Simulation summary

Formula	Space group	Case	Functional	Remark	Result
β-Si₃N₄(0001) surface with 6.0 NH₂ and 6.0 NH groups per nm²	-	N atom (in a molecule with no bond to the surface; bonded to C and Ta) of intact adsorbed Ta(NtBu)(NEt2)3, surface coverage 0.67 nm⁻²	r²SCAN ΔSCF on r²SCAN+rVV10 geometries	not checked against measurements	core-level N 1s binding-energy shift (relative to N bonded to C and Ta in gaseous Ta(NtBu)(NEt2)3) -0.69 eV; initial-state part of the N 1s shift (relative to N bonded to C and Ta in gaseous Ta(NtBu)(NEt2)3) 0.00 eV; final-state (screening) part of the N 1s shift (relative to N bonded to C and Ta in gaseous Ta(NtBu)(NEt2)3) -0.69 eV
zinc-blende GaAs	F-43m	vacancy of As next to interstitial H, charge 0, Cs symmetry, local vibrational mode: the 3rd highest of 3, a bend or wag of H across its bond to Ga	r²SCAN	the cell may be too small	harmonic wavenumber ν̃ 494 cm-1; harmonic wavenumber for a supercell of 64 lattice sites with single-k-point sampling 480 cm-1; harmonic vibrational frequency of the deuterated defect (H → D) 357 cm-1